Calculated properties

## isolated slab with 6 metal-atom layers built from bulk P21/c ZrO2 in the (-111) orientation, without passivation, 1 Y at Zr sites and 1 H interstitials per 44 Å² cell, dopants in the outermost cation layer
PBEsol on r2SCAN+rVV10 geometries results
remark: the same calculation in r2SCAN+rVV10 missed its lab check
segregation energy of Y dopants from mid-film sites (negative if energetically favourable): -1.444 eV per Y

## isolated slab with 6 metal-atom layers built from bulk P21/c HfO2 in the (-111) orientation, 2 H2O adsorbed per face, 2 Y for Hf and 1 O vacancy per 44 Å² cell, dopants in the outermost cation layer
r2SCAN on r2SCAN+rVV10 geometries results
remark: the same calculation in r2SCAN+rVV10 missed its lab check; includes a lasting rearrangement of the host
segregation energy of Y dopants from mid-film sites (negative if energetically favourable): -0.962 eV per Y